First-principles data

- SiFN(CH₃)₂* → N(CH₃)₂* + SiF* on Co/Si-terminated CoSi₂(110): optB88-vdW//rev-vdW-DF2 (remark: not checked against measurements; the surface itself rearranges) Δ_rE for separately adsorbed species -0.38 eV
- bare Ge(100) in the p(2×2) buckled-dimer reconstruction, Cl atom (in Cl3Ti; bonded to Ti, and to Ge of the surface) of the adsorbed product of the step TiCl4 → TiCl3* + Cl*, coverage 0.78 per nm²: r2SCAN on r2SCAN+rVV10 geometries (remark: the product may have lower forms) Cl Bader charge (ground state) -0.59 e, q_Bader(Cl) with the core hole (hole charge included) 0.01 e, adsorbate's uptake of Bader electrons in response to core ionisation (overstates the charge transfer) 0.39
- restructured form of amorphous SiO₂ with F, one impact of a neutral 50 eV Ar atom, incident at 30° from the normal, on a line that passes 1.22 Å from F at the top and 0.88 Å from O 3.1 Å below the top, slab at 0 K, at the moment of the greatest force on the projectile: r2SCAN molecular dynamics (remark: one trajectory, not a mean; a learned potential made the glass) total force on the impinging particle 34.4 eV/Å, projectile distance to the closest silicon atom 1.65 angstrom, depth of the projectile relative to the highest host atom (positive below, negative above) 1.67 angstrom, projectile kinetic energy 19.79 eV
- reaction Mo(CH2CHCH2)Cp(CO)2* → Mo(CH2CCH2)Cp(CO)2* + H* on Mo(111): harmonic transition-state theory on optB88-vdW//rev-vdW-DF2 (remark: the same calculation in rev-vdW-DF2 missed its lab check on barriers; the barrier may be far too high, as the path may not begin at the reactant's lowest pose) log10 of the forward rate constant in s⁻¹ at 200 °C 5.3, log10 of the forward rate constant in s⁻¹ at 300 °C 6.8, log10 of the forward rate constant in s⁻¹ at 400 °C 7.8, log10 of the backward rate constant in site⁻¹ s⁻¹ at 300 °C and unit coverages 0.8, log10 of the reaction probability per gas-surface collision at 300 °C 0.0
- GaAlSb2 (P-4m2), W on Al's site, an ordered alloy: DD-RSH-CAM photoluminescence linewidth at 300 K for recombination of a valence-band hole with the defect in charge state 0 0.23 eV
- aqueous [TiO(C2H4O2)2(H2O)3]²⁺, octahedral, singlet, ligand bound by 2 carboxyl O, protonated at carboxyl O ×2; ligand, in any protonation state: acetate: ωB97M-V/SMD//B3LYP-D4 with 12 explicit outer waters net IAO charge on the outer-sphere waters 0.67 e
- reactant complex of the gas-phase abstraction Rh(C2H4)2(acac) + Cl → Rh(CH3C(O)CHC(CH2)O)(C2H4)2 + HCl, doublet; acac: acetylacetonate: ωB97X-D3(BJ) entropy change from the isolated reactants at 298 K and 1 bar -119.2 J/(mol K), rhodium–chlorine interatomic distance for the additional bond joining the reactants 2.45 angstrom, order of the additional rhodium-chlorine bond between the two reacting species from Mayer analysis 0.86, net charge of the first reactant fragment from Hirshfeld population analysis 0.39 e, net spin population (α − β) on the first reactant moiety 0.80
- In-Ga-Zn oxide (amorphous, 1:1:4 metal atomic ratio), O atom (neighbours Ga at 1.86 Å (which has 4 O), Zn at 1.93 Å (4 O), In at 2.13 Å (3 O); 2.64 Å from the defect) at an O vacancy (charge 0; the missing O was bonded to 1 In and 2 Zn; nearest metals Zn at 1.6 Å, Zn at 1.7 Å, In at 1.8 Å, Zn at 2.8 Å and In at 3.0 Å): HSE06 on r2SCAN geometries (remark: such values missed their lab check; a learned potential made the glass) ¹⁷O NMR quadrupolar coupling parameter C_Q 4.42 MHz, asymmetry parameter η of the electric field gradient tensor 0.73
- silicon-I, Cl(Si), charge 0, spin 1/2, about C1 symmetry, nucleus: Si with 4 Si at 2.35 to 2.36 Å, 3.63 Å from the atom with the most spin: DD-PBE0 on HSE06 geometries (remark: may be spin-contaminated) spin-up minus spin-down electron count in the atom's Voronoi cell 0.031 electrons
- beta-gallium oxide, Hf(Ga)-V(Ga), on the Ga site with 4 O neighbours at a mean 1.84 Å and the Ga site with 4 O neighbours at a mean 1.84 Å, net spin 2 μB at charge 0 and 1 μB at charge -1: HISS (remark: it has rearranged away from the named sites; one charge is never the lowest (negative U); such values missed their lab check) E_rel (q = 0, from the q = -1 geometry) 1.43 eV, Huang–Rhys factor in charge state 0, starting from the geometry of charge state -1 37, energy of the effective phonon mode at charge 0, 1D configuration coordinate for the 0/-1 transition 34 meV, E_rel (q = -1, from the q = 0 geometry) 1.45 eV, Huang–Rhys factor in charge state -1, starting from the geometry of charge state 0 35, energy of the effective phonon mode at charge -1, 1D configuration coordinate for the 0/-1 transition 37 meV
- TiBr₄ on the CH₃-modified Al₃Ti(110) slab (aluminum termination, initial CH₃ surface density 7.1 per nm²), 1.4 nm² cell: RPBE//rev-vdW-DF2 (remark: the same calculation in rev-vdW-DF2 missed its lab check on clean surfaces; an adsorbed state may be short-lived; the layer has a lower arrangement that the search missed; the search may have missed a lower arrangement of the layer; the layer is metastable) binding energy to the surface (negative if bound) 0.22 eV
- interstitial N near the interface of SiO2 on Si(001) (model 2), 1.3 Å into the Si from interface 1, bonded to 3 Si at charge +1, bonded to 3 Si at charge -1: hybrid DFT (HSE06) (remark: one site in one model; includes a wider rearrangement of the stack; the defect moves or rebonds away from this site; this method missed its lab check) thermodynamic transition level ε(+1/-1) relative to the Si valence band maximum 0.83 eV, trap level depth E_c − E_t for the +1/-1 transition, relative to E_c of silicon 0.30 eV, trap energy E_T − E_V for the +1/-1 transition, with respect to the a-SiO₂ valence band 4.59 eV, E_CBM(a-SiO₂) − ε(+1/-1) 2.88 eV
- amorphous Ga-Zn oxide (Ga:Zn = 1:1), O atom (bonded to 2 Ga and 1 Zn at 1.81 to 2.09 Å), defect-free, quenched sample 4: LAK on r2SCAN geometries (remark: such values missed their lab check; a learned potential made the glass; the sign means little, as η is near 1) ¹⁷O NMR quadrupolar coupling parameter C_Q -4.12 MHz
- monoclinic hafnium oxide, Nb(Hf)-V(O), charge +2, spin 1/2, on the O site with 3 Hf at a mean 2.08 Å, about C1 symmetry, nucleus: Hf with 6 O at 2.02 to 2.21 Å, 3.47 Å from the atom with the most spin: hybrid DFT (HSE06) (remark: hardly checked against measurements for such a metal; the isotropic part lacks core polarization) ¹⁷⁷Hf principal hyperfine coupling constant (smallest in magnitude) 5.52 MHz, principal component of A(¹⁷⁷Hf) with the second-largest magnitude 7.69 MHz, hafnium-177 hyperfine interaction tensor eigenvalue farthest from zero 22.3 MHz
- rutile (titanium dioxide), Ga(Ti)-V(O), charge +1, atom: Ti with 5 O at 1.78 to 1.93 Å, 2.3 Å from the defect: DFT (r2SCAN) net Bader charge on Ti in the ground state 2.28 e, change in Ti Bader charge relative to the perfect crystal -0.07 e
- tungsten carbide (WC) (P6̄m2, No. 187), Ga(W), rich limits set by the pure elements or spontaneous vacancies, ignoring other compounds: optB86b-vdW on r2SCAN geometries (remark: not checked against measurements) solution energy of Ga under W-rich conditions, relative to bulk Ga 4.79 eV, solution energy of Ga under C-rich conditions, relative to bulk Ga 4.30 eV
- 4H-SiC (P63mc), Ti on Si's site next to interstitial C, 4H polytype, charge -1, Cs symmetry: RPBE at r2SCAN's lattice carbon–carbon bond distance in the defect centre 1.389 angstrom
- gas-phase formation of Pt(CH₃S)Cl(CO)₂ and HCl from PtCl₂(CO)₂ and CH₃SH by protonolysis: CCSD(T)//ωB97X-D3(BJ) (remark: the same calculation in ωB97M-V missed its lab check on transition metals' reaction enthalpies) Δ_rH(298 K) -7.7 kJ mol⁻¹
- RuCl₄* → RuCl₃* + Cl* on the Al-terminated RuAl(100) surface with 2.8 CH₃CH(CH₂)CH₃/nm² preadsorbed, 1.07 nm² cell: r2SCAN+rVV10//rev-vdW-DF2 (remark: the same calculation in rev-vdW-DF2 missed its lab check on clean surfaces' barriers; may be bound too weakly, as this method favours another spin) apparent activation energy relative to the gas-phase reactant -5.39 eV, change in apparent activation energy relative to the clean surface, both measured from the gas phase 1.08 eV
- gaseous Hf(OMe)4, name: tetramethoxohafnium: G0W0@ωB97X-D3(BJ)//ωB97X-D3(BJ) (remark: not checked against measurements) BE of occupied level 7 (levels counted from the highest, degeneracies grouped) 21.7 eV, BE of occupied level 8 (levels counted from the highest, degeneracies grouped) 29.9 eV
- β-Si₃N₄(0001) terminated with 6.0 NH₂ and 6.0 NH groups per nm², reaction N-H* + HfCl4 → N-HfCl3* + HCl (first ligand exchange), 1.50 nm² cell: r2SCAN+rVV10 Hf-N bond length of the newly formed bond in the product 2.12 angstrom
- gaseous TiCl2Br2, name: dibromodichlorotitanium: binary-encounter-Bethe (BEB) theory on G0W0 levels//ωB97X-D3(BJ) (remark: not checked against measurements) ⟨σ_ion v⟩ for Maxwellian electrons at kT_e = 2 eV 3.9e-16 m³/s, ⟨σ_ion v⟩ for Maxwellian electrons at kT_e = 3 eV 3.7e-15 m³/s, ⟨σ_ion v⟩ for Maxwellian electrons at kT_e = 5 eV 2.6e-14 m³/s, ⟨σ_ion v⟩ for Maxwellian electrons at kT_e = 10 eV 1.4e-13 m³/s
- clean Rh(111) single-crystal surface, ordered monolayer of the carboxylic acid C7HF5O2 (R-COOH → RCOO* + ½ H2, R = pentafluorophenyl), 3.22 molecules per nm², 2 per cell: r2SCAN+rVV10 on rev-vdW-DF2 geometries (remark: this kind of calculation missed its lab check; such changes were mostly too negative) ΔWF upon coating 0.01 eV
- In-Ga-Zn oxide (amorphous, 2:1:3 metal atomic ratio), O atom (bonded to 2 In and 2 Zn; 3.47 Å from the defect) at an O vacancy holding one H (charge +1; as H on metal; the missing O was bonded to 2 In, 1 Ga and 1 Zn; nearest metals Ga at 1.7 Å, In at 2.2 Å, In at 2.5 Å, Zn at 2.5 Å and Ga at 3.2 Å): HSE06 on r2SCAN geometries (remark: such values missed their lab check; a learned potential made the glass) ¹⁷O NMR quadrupolar coupling parameter C_Q -2.62 MHz